Simulation summary

compound & case & method & remark & ΔE$_{c}$,nl on adsorption (nonlocal dispersion term) [eV] \\
\hline
SF$_{4}$/cubic TaN(100) adsorption system (bare surface, distorted) & coverage 0.65 per nm², reacted: split into S (on Ta) and 4 × F (on Ta), 4 S-F bonds opened & r2SCAN+rVV10 & the thin slab distorts; the surface is metastable, as it has a lower form & -0.29 \\
F$_{2}$ on the Ru(0001) surface covered by one monolayer of H occupying fcc threefold hollows & coverage 0.99 per nm², reacted: split into HF (with H from the surface, unbound) and F (on Ru), 1 F-F bond opened & r2SCAN+rVV10 & - & -0.12 \\